1. trigonal Hg3SSe2 (P3m1), +2% uniaxial strain along [0001], other dimensions held: Stillinger-Weber (force field) strain energy Es 2.971 meV/atom, applied uniaxial stress (σ > 0 for tension) 1.743 GPa
2. trigonal AgCo4Ni3 (P3m1), -1.5% biaxial strain in the (0001) plane: EAM (force field) strain energy Es 5.219 meV/atom, average of the two in-plane principal stresses (tension taken as positive) -4.871 GPa
3. rhombohedral CoNi4 (R-3m), +2.4% uniaxial strain along [0001]: EAM (force field) strain energy Es 6.212 meV/atom, applied uniaxial stress (σ > 0 for tension) 7.492 GPa
4. RhSn2 (Cmce), +1% uniaxial strain along [100]: HSE12 strain energy Es 0.825 meV/atom, applied uniaxial stress (σ > 0 for tension) 1.512 GPa